Simulation summary

hexagonal gallium nitride, vacancy–aluminum defect pair (VGa–AlGa), charge -1, spin 1, about C1 symmetry, nucleus: Ga with 4 N at 1.92 to 1.96 Å, 1.92 Å from the atom with the most spin, the 2nd highest in isotropic coupling's size of 3 such by r2SCAN on HSE06 geometries (remark: the isotropic part lacks core polarization; in a test radical the isotropic part was over 25% off the all-electron value) -> isotropic ⁶⁹Ga hyperfine coupling a -51.6 MHz, axial ⁶⁹Ga hyperfine coupling b (A∥ = a + 2b) 0.52 MHz